{"formula": "ThCr4Al8", "sg": "I4/mmm", "xc": "DFT-LDA", "E_form [eV/atom]": -0.18}